TiO2:Be (anatase, 1 Be_Ti and 1 Be_int in 16 formula units), lowest-energy configuration found, zero stress, space group P1, axes of the ideal anatase cell with a ≤ b
functional: r2SCAN+rVV10
remark: this method missed its lab check; the cell is polar, so this may be a frozen ferroelectric's response
soft-mode wavenumber along a: 256 cm-1
ω_soft (E ∥ b): 237 cm-1
polar soft-mode frequency ω_SM along c: 338 cm-1
soft-mode fraction of the ionic dielectric constant along a: 0.13
b-axis soft-mode contribution normalized to the b-axis ionic dielectric constant: 0.18
fraction of the c-axis ionic permittivity due to the soft mode: 0.13

gas-phase reaction Rh(allyl)3 + NH3 → Rh(allyl)2(NH2) + propene
functional: PBE0-D3(BJ)
remark: not checked against measurements; the barrier from the reactants' complex may be much higher
enthalpy of activation, ΔH‡, at T = 298 K for a single step, with separated reactants as the zero of enthalpy: 133.5 kJ/mol
ΔS^‡ of the elementary step at 298 K and 1 bar, vs. separated reactants: -142 J/(mol K)

aqueous conversion of [Bi(NH3)5(H2O)2]³⁺ (distorted pentagonal bipyramidal, singlet) to [Bi(NH3)5]³⁺ (square pyramidal, singlet), water in the balanced reaction taken as liquid
functional: PBE0-D3(BJ)/SMD//B3LYP-D4 with no outer waters
remark: not checked against measurements
change in standard Gibbs free energy at 25 °C: -9.6 kJ/mol

(101)-oriented α-cristobalite SiO2 with a single-silanol surface concentration of 4.9 × 10¹⁴ cm⁻², N atom (in a molecule with no bond to the surface; bonded to H and 2 C; accepting an H bond from O) of intact adsorbed HNMe2, surface concentration Γ = 0.61 nm⁻²
functional: r2SCAN+rVV10
length of the N–H bond: 1.02 Å
length of the N–C bond: 1.46 Å
hydrogen-bond distance to the H of the donor O–H group: 1.49 Å
perpendicular height above the outermost heavy atom of the adsorbate-free substrate: 1.3 Å

disordered RuO2/Ru(0001) with 3.8 OH nm⁻², a stand-in for ruthenium's native oxide, reaction O-H* + Ru(tmm)(CO)3 → O-Ru(CO)3(tmm·H)* (Ru(tmm)(CO)3 = tricarbonyl(trimethylenemethane)ruthenium) at a full inhibitor layer of (dimethylamino)trimethylsilane (bound by SiMe3(NMe2) + H* → SiC3H9* + C2H7N; 2.5 per nm²), less one molecule per cell,, 1.57 nm² supercell, gas pressure 10 Pa
functional: transition-state theory on r2SCAN+rVV10
remark: not checked against measurements; one patch of a glass that a learned potential made; other bonds change too; with estimated vibrations
log10(A / s⁻¹) for the reaction from the adsorbed state at 250 °C: 13.1
log10 of the forward rate constant from the adsorbed state (s⁻¹) at 250 °C: 0.4

amorphous oxide with a metal composition of In:Ga:Zn = 1:2:1, O atom (bonded to 2 Ga and 1 Zn; 3.81 Å from the defect) at an O vacancy holding two H (charge 0; as two H on metals; the missing O was bonded to 3 In; nearest metals In at 2.1 Å, In at 2.1 Å, In at 2.1 Å, Ga at 3.2 Å and Zn at 3.7 Å)
functional: r²SCAN
remark: not checked against measurements; a learned potential made the glass; with the core hole its sign may differ
initial-state ΔBE(O 1s) vs. the O mean in the defect-free film: 0.26 eV
initial-state oxygen 1s core-electron binding energy minus that of the same atom without the defect: -0.08 eV

amorphous oxide of In and Ga in the atomic ratio 1:2, O atom (bonded to 1 In and 2 Ga; 2.80 Å from the defect) at an O vacancy holding one H (charge +1; as H on metal; the missing O was bonded to 2 In and 2 Ga; nearest metals Ga at 1.8 Å, Ga at 2.2 Å, In at 2.3 Å, In at 2.7 Å and Ga at 3.5 Å)
functional: HSE06 on r2SCAN geometries
remark: such values missed their lab check; a learned potential made the glass; includes a lasting rearrangement of the glass
¹⁷O quadrupole coupling constant (C_Q): 5.30 MHz

gaseous CrBr4, name: chromium tetrabromide
functional: CCSD(T)//ωB97X-D3(BJ)
remark: not checked against measurements; a large triples correction
vertical ionisation energy (VIE): 9.68 eV
vertical electron affinity EA_v: 3.37 eV
adiabatic electron affinity (EA_a): 3.94 eV
vertical detachment energy (VDE) of the anion: 4.54 eV

adsorbed BH2Br on Mo(110)
functional: RPBE//rev-vdW-DF2
remark: the same calculation in rev-vdW-DF2 missed its lab check; some starts fell apart, so it may be short-lived
binding energy to the surface (negative if bound): -2.16 eV
formation energy relative to BH3(g), HBr(g) and H2(g): -2.95 eV

Ti adatom on Al/Ti-terminated D022 Al3Ti(112), surface reconstruction not considered
functional: RPBE
remark: not checked against measurements; its lowest form is Ti on Al's site plus Al adatom; uses lower magnetic states in which it wasn't relaxed; this ideal face wouldn't be stable in equilibrium
effective formation energy with chemical potentials set by the stoichiometric bulk crystal at 300 °C: 1.84 eV

zincblende SiGe [No. 216], Si-site N, an ordered alloy, charge 0, spin 1/2, about Td symmetry, nucleus: Si with 4 Ge at 2.39 to 2.44 Å, 2.44 Å from the atom with the most spin, mean of 12 alike
functional: HSE06
remark: rough, as it's sensitive to the k-mesh; the isotropic part lacks core polarization
isotropic hyperfine interaction with the ²⁹Si nucleus: -5.09 MHz
²⁹Si anisotropic hyperfine parameter b (with A∥ = a + 2b): -0.91 MHz

gas-phase dissociative ionization e⁻ + BMe2(OSiH3) → BMe2⁺ + SiH3O + 2 e⁻
functional: r2SCAN-D4//ωB97X-D3(BJ)
remark: not checked against measurements
thermochemical reaction threshold ΔE(0 K): 12.19 eV

dissociative electron ionisation of isolated HfF3(NH3) (products: HfF3, NH3⁺, 2 e⁻)
functional: CCSD(T)//ωB97X-D3(BJ)
remark: not checked against measurements
thermochemical reaction threshold ΔE(0 K): 11.02 eV

zirconium–barium neutral-atom pair in isolation, lowest-lying state found, unrestricted orbitals
functional: scalar-relativistic PBE0
remark: unlike r2SCAN's
net number of unpaired electrons at 0.45 Å: 4
net number of unpaired electrons at 2 Å: 0.00
net number of unpaired electrons at 2.2 Å: 0.00
net number of unpaired electrons at 2.4 Å: 4

beta-Si3N4 [P63/m], Hf on Si's site, charge 0, atom: N with 2 Si at 1.71 Å and 1 Hf at 2.00 Å, 2.0 Å from the defect
functional: HSE06 ΔSCF on r2SCAN geometries
remark: such values missed their lab check
N 1s binding energy shift with respect to the corresponding site in the pristine bulk: -0.55 eV
ΔE_B(N 1s) relative to the perfect-crystal N site average: -0.45 eV

Al substituting for Cu at the (211) twin boundary in θ-CuAl2, with 1.36 solute atoms per square nanometre
functional: r²SCAN
remark: not checked against measurements; may include another fault beside the boundary
E_seg at the most stable site vs. the same site type in bulk CuAl2 (negative if bound): -0.39 eV